Calculated properties

Task: estimate the r²SCAN result for Si substituting for Al at the coincidence interface of IrAl(110) with O-terminated α-quartz SiO2(0001) (substituting for Al 0.3 Å from the interface plane, towards the SiO2, one solute atom per 1.27 nm², matched at 10:6 surface cells, rotated by 0°, SiO2 strained by 1.4% and -0.6%) (remark: not checked against measurements; an idealized interface, with no sites tried inside the SiO2; the partner has distorted; the host has moments that may be an artifact).
Answer: segregation energy from a substitutional site in bulk IrAl (negative if bound) -1.18 eV

Task: estimate the RPBE result for IrAl (CsCl prototype), Σ5 (310)[001] symmetric tilt GB, Ni on Al site (one solute atom per 0.85 nm²) (remark: not checked against measurements).
Answer: segregation energy from a substitutional site in bulk IrAl (negative if bound) (most stable site) -0.25 eV